DFT results

| Compound | Space group | Case | Method | Remark | Result |
|---|---|---|---|---|---|
| F6TaTl | No. 225 | vanadium replacing tantalum, on 1 of 4 sublattice sites | r²SCAN | - | substitution energy 3.5 eV |
| tetragonal O2Zr | - | rhodium replacing zirconium (Rh_Zr), on 1 of 16 sublattice sites | r2SCAN+rVV10 | - | net spin moment of the cell 1 μB; largest spin moment on one atom 0.612 μB |
| BaHf2O6Pb | No. 225 | - | SCAN | doubtful | hole mass (harmonic mean over directions) 1.583 m_e |
| Bi2Pd5 | No. 2 | neutral vacant palladium site (Va_Pd) (site 3 of 4), in the bismuth-rich limit, using a cell of 28 atoms | PET-MAD-S 1.6 (machine-learned potential) | - | formation energy 0.1 eV |
| monoclinic BaIrO3 | C2/m | - | GAM | - | density of states within about 0.4 eV of the Fermi level 0.450 states/eV per atom; spin polarisation near the Fermi level -26.43 %; largest spin moment on one atom 0.649 μB |
| AsIn3Sb2 | No. 1 | germanium replacing indium (Ge_In) (next to 3 As, 2 In and 1 Sb), on 1 of 18 sublattice sites | GGA-PBEsol | - | density of states within about 0.4 eV of the Fermi level 0.368 states/eV per atom |
| AsGaIn2P2(100) slab | No. 119 | t_film = 6.1 Å | HSE06 | - | electron affinity 4.5 eV |
| Al12Cu3Nb8Ni | No. 166 | - | HSE06 | - | computed band gap 0.0 eV |
| Pd4Ni4Sn3Ge | Cm | - | MACE-MPA-0 (machine-learned potential) | - | transverse speed of sound in a polycrystal 1.770 km/s; elastic Debye temperature 238.4 K |
| AuCa3Pd8 | No. 160 | copper replacing gold (Cu_Au), on 1 of 4 sublattice sites | SG4 | - | density of states within about 0.4 eV of the Fermi level 0.556 states/eV per atom |
| C6Nb4TaTi | No. 1 | neutral vacant carbon site (Va_C) (next to 4 Nb and 2 Ta), 36-atom cell, chemical potentials of the pure elements | r2SCAN+SOC | doubtful: it includes the strain energy of another functional's geometry | formation energy 0.4 eV |
| ordered Hf0.5Ti2.5CN2 | No. 25 | - | GGA-PBEsol | - | density of states within about 0.4 eV of the Fermi level 0.345 states/eV per atom |
| AlIn3N3P | No. 156 | lead replacing indium (Pb_In) (next to 4 N), on 1 of 12 sublattice sites | PET-OMat-S (machine-learned potential) | - | substitution energy 2.0 eV |
| RhZn7 | Fm-3m | - | GGA-PBEsol | - | density of states within about 0.4 eV of the Fermi level 0.339 states/eV per atom |
| wurtzite-derived N3SbZn2 | - | - | GGA-PBEsol | - | volume 13 Å³/atom |
| MoPt10Ta5 | No. 71 | - | r²SCAN | - | volume 16 Å³/atom |